DFT results

## (116)/[1$\bar{1}$0] STGB in C11b WSi$_2$
PBEsol + Landauer transport results
remark: the same calculation in r2SCAN missed its lab check on pure metals' clean boundaries; sensitive to the cell, as the crystal has few channels
RA product: 3.65 fΩ m²
R̄: 37.9 %
Landauer conductance divided by cross-sectional area: 0.1038 ×10¹⁵ S/m²

## Ge:Al (Fd-3m, [Al] = 6.8×10²⁰ cm⁻³, 1.56% of Ge sites), periodic array of neutral dopants, at the undoped r2SCAN lattice, no spin-orbit coupling, conduction band edge taken at L
TASK on r²SCAN geometries results
remark: the same calculation in HSE06 missed its lab check; the band edge that is followed isn't the host's outermost in this method
calculated host band gap change from the same number of free holes alone (jellium countercharge, no dopant atoms): 0.008 eV

## low-density amorphous InGaZnO$_4$ (4.75 g/cm³), In atom (bonded to 5 O; 3.50 Å from the defect) at interstitial H (charge -1; as H on metal; nearest metals In at 1.8 Å, Ga at 2.8 Å, In at 3.1 Å, In at 3.1 Å and Zn at 3.2 Å)
HSE06 on r²SCAN geometries results
remark: such values missed their lab check, which had only other elements; a learned potential made the glass; usually not the lowest form at this charge
¹¹⁵In NQCC (C_Q): 274 MHz

## step in which surface-bound Al(CH$_3$CH(CH$_2$)CH$_3$)3 and ScBr$_3$ react to leave Al(CH$_3$CH(CH$_2$)CH$_3$)3Br and ScBr$_2$ bound to the (111) face of Al$_3$Sc terminated by aluminum and scandium
rev-vdW-DF2 results
remark: this method missed its lab check; no saddle was found on the path
E$_{max}$(proposed path) − ΣE(separately adsorbed reactants): 1.24 eV

## α-In2Se3-type monolayer of In2S3 in its polar form, the polar form is taken with its fourfold metal below and sixfold above, in an applied vertical field D/ε0, positive upward, atoms held fixed, steps are vacuum above minus below, without the applied field's own drop
DFT-LDA results
remark: not checked against measurements
electrostatic potential step at D/ε$_0$ = 2 V/nm: 28.5 mV

## adsorbed AlH(CH$_3$) on Al-terminated RuAl(100)
rev-vdW-DF2 results
remark: this method missed its lab check
formation energy using bulk aluminum and the gas-phase CH$_4$ molecule as references: 0.20 eV

## polar orthorhombic (Pca21) ZrO$_2$ with Sm on 18.8% of the cation sites and compensating vacancies on 4.69% of the O sites, stress-free, one quasi-random Zr26Sm6O61 cell
r²SCAN+rVV10 results
remark: the polar phase is strongly distorted
cell volume per cation: 35.24 Å3
d$_{polar}$, anion average, referenced to fluorite sites: 0.167 Å

## clean (110) surface of tungsten, reaction C2H5S* → C2H4 + SH* at a full inhibitor layer of ethanethiol (bound by EtSH → C2H5S* + ½ H2; 6.1 per nm²), 1.48 nm² cell
RPBE//r²SCAN+rVV10 results
remark: r2SCAN+rVV10 missed its lab check on layers' densities and losses
ΔE$_{rxn}$ to the separated products: 0.45 eV

## gas-phase reaction Lu(NH2)3 → Lu(NH2)2 + NH2
PBE0-D3(BJ) results
remark: not checked against measurements
bond-breaking enthalpy at 298 K: 386.3 kJ/mol
ΔS of reaction at T = 298 K and p = 1 bar: 167 J/(mol K)

## amorphous phase of In-Ga-Zn-O with 1:1:4 cation stoichiometry, O atom (of a hydroxyl; neighbours Zn at 1.96 Å (which has 4 O), Zn at 1.99 Å (5 O), In at 2.21 Å (4 O); H at 0.979 Å; 0.98 Å from the defect) at interstitial H (charge -1; as a hydroxyl; nearest metals Zn at 2.4 Å, Zn at 2.6 Å, Zn at 2.6 Å, Ga at 2.7 Å and In at 2.7 Å)
r²SCAN ΔSCF results
remark: a learned potential made the glass; the structure isn't a minimum in HSE06; it may ionize in a larger cell; metals trap two of the electrons, and in HSE06 such forms are almost never as stable as charge +1; without the cell's charged background, about 0.2 eV higher per unit of positive charge
core-electron binding energy shift ΔCEBE of O 1s from the O mean in the defect-free film: 0.45 eV

## (100) face of MgO with no preadsorbed species, etch step *OH + *OH → *O + H2O(g) (H2O forming from OH and a neighbouring OH; once the site has reacted with 2 HBr), 1.41 nm² cell
RPBE//r²SCAN+rVV10 results
remark: not checked against measurements; a higher saddle may lie on the way; the initial surface may have a lower form; the saddle covers only a later part of the step
activation energy: 1.39 eV
overall activation energy (maximum energy rise from any state to any later state, desorption included): 1.39 eV

## N-doped Pca2₁ ZrO$_2$ with N substituting on 3.12% of the anion sublattice and compensating O vacancies on 1.56% of O sites, stress-free, Zr32O61N2 cell, single domain, axis 1 the long one and 3 along the polarization as counted from fluorite
r²SCAN+rVV10 results
clamped-ion piezoelectric constant e33: 0.62 C/m²
ionic contribution to the piezoelectric coefficient e33: -1.88 C/m²
elastic constant C33 without internal-strain relaxation: 426 GPa

## clean (110) surface of molybdenum, reaction Mo(PhEt)2 → Mo(PhEt)* + PhEt* (Mo(PhEt)2 = bis(ethylbenzene)molybdenum) at a full inhibitor layer of bis(dimethylamino)dimethylsilane (bound by SiMe2(NMe2)2 → SiC6H17N2* + ½ H2; 2.0 per nm²), 1.54 nm² cell, gas at 10 Pa
transition-state theory on optB88-vdW//r²SCAN+rVV10 results
remark: not checked against measurements; a by-product's leaving isn't counted; a higher saddle may lie on the way; a structure isn't fully relaxed; from a constrained structure, not a true saddle; the inhibitors move aside, over an unknown barrier; with estimated vibrations
log₁₀ of the net reaction rate per surface site (s⁻¹) at 150 °C, side reactions ignored: -34.8
log₁₀ of the net reaction rate per surface site (s⁻¹) at 250 °C, side reactions ignored: -28.3
log₁₀ of the net reaction rate per surface site (s⁻¹) at 350 °C, side reactions ignored: -23.9

## SF$_6$ adsorbed on H-terminated 4H-SiC(0001), with one H on each top Si atom, coverage 1.02 per nm², intact
r²SCAN+rVV10 results
shortest nonbonded distance from F of the adsorbed species to H of the substrate surface: 2.79 Å
largest change in S-F bond length on adsorption: -0.001 Å

## molybdenum phosphide (MoP) in P$\bar{6}$m2, free-standing (0001) slab, 0.8 nm thick,, 5 atomic layers, both faces Mo-terminated, with 5.5 N atoms/nm² adsorbed in an ordered layer on the top face
RPBE on rescaled r²SCAN geometries results
remark: this method missed its lab check on elements' work functions
electron work function W, mean of the top and bottom sides: 4.26 eV

## amorphous GaZnO_x (Ga/Zn = 1/5), O atom (bonded to 3 Zn; 3.86 Å from the defect) at an O vacancy (charge +2; the missing O was bonded to 4 Zn; nearest metals Zn at 1.9 Å, Zn at 2.4 Å, Zn at 2.7 Å, Zn at 2.8 Å and Ga at 3.1 Å)
r2SCAN meta-GGA results
remark: not checked against measurements; a learned potential made the glass; includes a lasting rearrangement of the glass; without the cell's charged background, about 0.2 eV higher per unit of positive charge; with the core hole its sign may differ
initial-state contribution to the O 1s binding energy shift from the average over O atoms in the defect-free film: -0.54 eV
initial-state chemical shift of the O 1s XPS binding energy from the same atom's defect-free value: 0.17 eV

## missing O atom with S added, near the boundary of amorphous Al$_2$O$_3$ on amorphous InGaZnO$_4$, 2.4 Å into the amorphous InGaZnO4 from interface 1
HSE06 hybrid DFT results
remark: one site in one model; a nearby site is lower; a lower state of another sort isn't counted; a lower structure may be missing; not checked against measurements
dissociation energy for release of a free S atom, E$_F$ = E$_{CBM}$ of a-InGaZnO$_4$: 4.73 eV

## amorphous phase of In-Ga-Zn-O with 1:3:2 cation stoichiometry, O atom (bonded to 1 In and 2 Zn; 3.47 Å from the defect) at an O vacancy holding one H (charge +1; as H on metal; the missing O was bonded to 1 In and 2 Ga; nearest metals Ga at 1.9 Å, Ga at 1.9 Å, In at 2.7 Å, Zn at 3.4 Å and In at 3.5 Å)
r2SCAN meta-GGA results
remark: such values missed their lab check; a learned potential made the glass
¹⁷O quadrupolar coupling constant C_Q: 6.14 MHz
asymmetry parameter η of the electric field gradient tensor: 0.52

## the gas-phase dissociative ionization e⁻ + WOCl4(OH2) → WOCl3(OH2) + Cl⁺ + 2 e⁻
r²SCAN-D4//ωB97X-D3(BJ) results
remark: not checked against measurements
minimum energy thermochemically required for the reaction at 0 K: 15.88 eV

## CoSi2 in Fm-3m, free-standing 1.12 nm thick (111) film, 11 atomic layers, both faces Si-terminated and cut 1.53 Å above the next Si layer
RPBE on rescaled r²SCAN geometries results
remark: not checked against measurements
excess energy with respect to bulk at 0 K with diamond-cubic silicon as the reference for surplus atoms: 0.240 eV per atom
surface energy per nominal area at 0 K (excess atoms referenced to diamond-cubic Si): 1.68 J/m²

## aqueous oxidation of the Si-Si bond of SiH-Si across the dimer of a nine-atom cage cut from Si(100) and capped with H (a cluster model of silicon) by H2O2, 3 further explicit waters, etchant at 1 mol/L, an alternative to the lowest path found, one-step oxidation
ωB97M-V/SMD//B3LYP-D4 results
remark: this method missed its lab check
activation free energy at 25 °C (largest rise from the reactants or any earlier minimum): 133.8 kJ/mol

## a 3-atom Ag cluster on Ru(0001), lowest form found, unreacted with the surface
r²SCAN+rVV10 results
remark: this method missed its lab check; the program warned about an electronic state
island binding energy per atom with respect to well-separated adatoms (> 0 if bound): 0.12 eV
E$_{detach}$ (one atom to an isolated adatom): 0.24 eV
energy per metal atom referenced to the bulk phase of the metal: 0.04 eV
cohesive energy per atom of the adsorbed cluster, including its bonding to the surface, vs. free atoms (positive = bound): 3.13 eV

## silicon-I, Al-B pair (Al$_{Si}$–B$_{Si}$), charge -1, spin 1/2, about C3v symmetry, nucleus: Si with 4 Si at 2.36 to 2.37 Å, 5.75 Å from the atom with the most spin, mean of 3 alike
DD-PBE0 on HSE06 geometries results
remark: probably depends on the cell's size
Voronoi spin population of the atom: 0.010 electrons

## amorphous phase of In-Ga-Zn-O with 1:4:1 cation stoichiometry, O atom (bonded to 2 In, 1 Ga and 1 Zn; 3.58 Å from the defect) at an O vacancy holding one H (charge -1; as H on metal; the missing O was bonded to 1 In and 2 Ga; nearest metals Ga at 1.4 Å, In at 1.9 Å, Ga at 2.1 Å, In at 3.4 Å and Ga at 3.5 Å)
HSE06 on r²SCAN geometries results
remark: such values missed their lab check; a learned potential made the glass; metals trap two of the electrons, and in HSE06 such forms are almost never as stable as charge +1
¹⁷O quadrupolar coupling constant C_Q: -3.84 MHz

## O-deficient, Al-doped monoclinic ZrO$_2$ (P21/c), 6.25% of cation sites holding Al and 1.56% of O sites empty for charge neutrality, clamped to the polar phase's (001) plane at +1% biaxial strain, in its own lowest orientation, one quasi-random Zr30Al2O63 cell
r2SCAN meta-GGA results
remark: not checked against measurements
shortest pseudocubic lattice parameter: 5.105 Å
second-longest pseudocubic lattice parameter: 5.186 Å
largest of the three pseudocubic cell lengths: 5.329 Å

## amorphous In-Ga-Zn oxide (In:Ga:Zn = 1:2:1), O atom (bonded to 2 In, 1 Ga and 1 Zn; 3.97 Å from the defect) at interstitial H (charge -1; as a hydroxyl; nearest metals Ga at 2.5 Å, Ga at 2.6 Å, Ga at 2.6 Å, In at 2.7 Å and Ga at 3.4 Å)
r2SCAN meta-GGA results
remark: not checked against measurements; a learned potential made the glass; metals trap two of the electrons, and in HSE06 such forms are almost never as stable as charge +1; includes a lasting rearrangement of the glass; without the cell's charged background, about 0.2 eV higher per unit of positive charge; with the core hole its sign may differ
initial-state contribution to the O 1s binding energy shift from the average over O atoms in the defect-free film: 0.13 eV
initial-state chemical shift of the O 1s XPS binding energy from the same atom's defect-free value: 0.18 eV

## Σ5 (001) twist grain boundary in fcc Cu
RPBE results
remark: the same calculation in r2SCAN missed its lab check
E$_{GB}$: 0.670 J/m²

## OH-terminated amorphous HfO$_2$ (6.7 OH nm⁻²), MoO2Cl2 adsorbed on a full inhibitor layer of butanethiol (bound by BuSH + OH* → C4H9S* + H2O; 3.3 per nm²), 1.19 nm² cell, gas at 10 Pa
transition-state theory on r²SCAN+rVV10 results
remark: not checked against measurements; one patch of a glass that a learned potential made; with estimated vibrations
base-10 logarithm of the equilibrium fractional coverage of the intact adsorbate at 400 °C, without reactions: -4.9

## hydroxylated α-cristobalite SiO$_2$(101) (single silanols, 4.9 OH/nm²), Hf atom (in C12H15HfO; bonded to O and 10 C, and to O of the surface) of the adsorbed product of the step O-Hf(MeCp)2(OMe)* + H2O → O-Hf(MeCp)2(OH)* + MeOH (earlier: Hf(MeCp)2Me(OMe) binds at O-H and loses Me as CH4), coverage 0.61 per nm²
PBEsol ΔSCF on r²SCAN+rVV10 geometries results
remark: its lab check passed, but had no case like this; its calibration, in a metal, may not carry over; the product may have lower forms; less sure for a transition metal in a compound
E$_B$(Hf 4f7/2) (adsorbate-free surface E$_{vac}$ = 0, calibrated to one experimental line): 21.67 eV

## isolated system of one neutral helium atom and one neutral zinc atom, lowest electronic state found, relative to the separate atoms
scalar-relativistic PBE0 results
remark: not checked against measurements
interatomic potential energy U(r) at r = 0.25 Å: 791.3 eV
interatomic potential energy U(r) at r = 0.3 Å: 511.3 eV
interatomic potential energy U(r) at r = 0.35 Å: 345.8 eV
interatomic potential energy U(r) at r = 0.4 Å: 243.7 eV
interatomic potential energy U(r) at r = 0.45 Å: 178.1 eV
interatomic potential energy U(r) at r = 0.5 Å: 133.9 eV

## Ge-doped SrTiO$_3$ perovskite (1 Ge replacing Ti per 4 f.u.), stress-free, space group P4/m, pseudocubic axes a ≤ b ≤ c
PBEsol on r²SCAN+rVV10 geometries results
remark: not checked against measurements
a-axis Born effective charge averaged over the Ti atoms: 6.88 e
average Born dynamical charge of Ti along b: 6.88 e
average Born effective charge of Ti along the c axis: 6.84 e
a-axis Born effective charge averaged over the O atoms: -3.02 e
average Born dynamical charge of O along b: -3.02 e
average Born effective charge of O along the c axis: -3.01 e

## Al2O3/SiO2 on Si(001), Si atom (bonded to 1 H at 1.47 Å, 1 O at 1.65 Å and 2 Si at 2.33 to 2.36 Å; 0.5 Å into the Si from the Si/SiO2 interface at the channel's lower face) in a stack
r²SCAN ΔSCF on HSE06 geometries results
remark: atoms' shifts narrowly missed their lab check; one small model of the interface; the frozen core made Si's shifts 12% too large in test molecules
ΔE$_B$(Si 2p) referenced to the average line position inside the silicon: 0.98 eV